Formula & Space group & System & Functional & a [angstrom] & Cell length c [angstrom] & Average distance from the impurity site to the 3 nearest atoms [angstrom] & Volume change per atom [%] \\
\hline
rhombohedral Zn$_3$Al$_2$S$_6$ (zinc aluminum sulfide) & R3, no. 146 & As-for-S substitution (site 3 of 4), 1 out of 18 & r2SCAN & 6.625 & 18.26 & 2.342 & 1.657 \\